Simulation summary

## amorphous CaMgSi2O6, one H2O molecule, at one cell's bottleneck, in a ring of 3 Mg, 2 Si and 5 O atoms, centred 1.52 Å from the nearest atom of the undisturbed glass, closest contact H to O 1.54 Å, at the transition state
r2SCAN+rVV10 results
remark: a learned potential made the glass; bonds of the glass change; for the intact gas, which may also react with the glass; one of the path's saddles is unconfirmed, so the barrier may be too low; a lower path may be missing
net Bader charge on the molecule: -0.07 e
bond length (maximum over the molecule's bonds): 1.006 Å
maximum atomic displacement of the glass: 0.98 Å
glass strain energy: 0.91 eV

## Ti₂N (No. 136), zirconium diffusion by exchange with a vacancy, substitutional on the Ti site, paired with V_Ti
optB86b-vdW on r2SCAN geometries results
remark: the same calculation in r2SCAN missed its lab check
activation energy of diffusion at a fixed vacancy concentration: 2.12 eV

## added Hf atom in a-TiN, largest-void insertion with ionic relaxation, mean of the per-site values
DFT-r2SCAN results
remark: this method missed its lab check; a learned potential made the glass; an estimate, as the glass settled further at some sites; single hops understate the barrier to diffusion
solution energy at the saddle point of the lowest-barrier hop, relative to bulk Hf: 0.70 eV

## amorphous indium zinc oxide with an atomic In:Zn ratio of 2:1, O atom (neighbours Zn at 1.98 Å (which has 4 O), In at 2.09 Å (4 O), In at 2.18 Å (6 O), In at 2.23 Å (6 O); 3.18 Å from the defect) at an O vacancy holding one H (charge +1; as H on metal; the missing O was bonded to 3 In and 1 Zn; nearest metals In at 2.1 Å, Zn at 2.4 Å, In at 2.6 Å, In at 2.7 Å and In at 3.0 Å)
HSE06 on r2SCAN geometries results
remark: such values missed their lab check; a learned potential made the glass; includes a lasting rearrangement of the glass
C_Q(¹⁷O): -3.14 MHz
quadrupolar asymmetry: 0.12

## amorphous oxide with a metal composition of In:Ga:Zn = 2:3:1, Zn atom (bonded to 4 O; 2.35 Å from the defect) at interstitial H (charge +1; as a hydroxyl; nearest metals Zn at 2.3 Å, Ga at 2.6 Å, In at 2.6 Å, In at 2.7 Å and Ga at 2.9 Å)
LAK on r2SCAN geometries results
remark: such values missed their lab check; a learned potential made the glass
electric quadrupole interaction constant C_Q(⁶⁷Zn): 21.8 MHz

## bare TiN(100), O atom (bonded to C and Si) of intact adsorbed Si(OEt)4, coverage 0.86 per nm²
r2SCAN+rVV10 results
O–C bond length: 1.41 Å
O–Si bond length: 1.68 Å
z coordinate relative to the highest non-hydrogen atom of the slab without adsorbate: 3.7 Å

## reduction of aqueous [PtCl₂(OH)₂(H₂O)₂] by 2 electrons to give [PtCl₂(OH)₂]²⁻ and 2 H₂O
PBE0-D3(BJ)/SMD//B3LYP-D4 with no outer waters and a literature proton hydration energy results
remark: the same calculation in ωB97M-V/SMD missed its lab check; the method's mean absolute error on like measurements is 0.38 V
standard redox potential (vs. SHE): 0.66 V

## m-HfO₂, Y(Hf)-F(O) complex, global-minimum configuration found for each charge state
DFT-r2SCAN results
remark: not checked against measurements
Ω_rel for q = -1 with E_F at the valence-band maximum: 9.9 Å3
defect relaxation volume in charge state -1 at E_F = E_CBM: 9.0 Å3

## amorphous Ga-Zn oxide (Ga:Zn = 1:5), O atom (of a hydroxyl; neighbours Zn at 2.01 Å (which has 4 O), Zn at 2.01 Å (4 O), Zn at 2.04 Å (4 O); H at 0.977 Å; 0.98 Å from the defect) at interstitial H (charge +1; as a hydroxyl; nearest metals Zn at 2.4 Å, Zn at 2.5 Å, Zn at 2.6 Å, Zn at 2.6 Å and Ga at 2.8 Å), 1 eV broadening, energy scale calibrated to ZnO's measured peak
r2SCAN with half a core hole results
remark: not checked against measurements; a learned potential made the glass
σ_peak (O K-edge absorption, 1st of 2 peaks): 0.76 Mb
X-ray absorption cross-section σ at the 2nd of 2 O K-edge peaks: 1.93 Mb

## bare C54-TiSi2(001), W atom (in Cl4W; bonded to 4 Cl, and to 2 Si and 2 Ti of the surface) of reacted WCl5 (split into Cl4W (on Si and Ti) and Cl (on Ti)), coverage 0.64 per nm²
r2SCAN ΔSCF on r2SCAN+rVV10 geometries results
remark: its lab check passed, but had no case like this; the thin slab distorts; the surface is metastable, as it has a lower form; its calibration, in a metal, may not carry over; other products may be lower; about the mean of a spin-split line; less sure for a transition metal in a compound
E_B(W 4f7/2) (E_F = 0, calibrated to one experimental line): 31.69 eV

## Zn₂SnO₄ (P₄₁₂₂) doped to 1.5×10²¹ cm⁻³ with Hf on the Zn sublattice (6.25% of sites), neutral dopant in a periodic supercell, site coordinated by 6 O, undoped r2SCAN lattice parameters, site symmetry 2, without SOC
TASK on r2SCAN geometries results
remark: not checked against measurements; another form is close in energy, and other methods may prefer it
electron Fermi energy referenced to the conduction band edge: 1.736 eV

## HfO₂, antipolar o-phase (Pbca), Sr on 3.12% of cation sites, 1.56% of O sites vacant for charge compensation and another 1.56% of O sites vacant without compensation, cell and ions relaxed to zero stress, single Hf₃₁SrO₆₂ SQS cell
DFT-PBEsol results
remark: not checked against measurements
relative energy with respect to the ferroelectric Pca2_1 phase: -15.6 meV per formula unit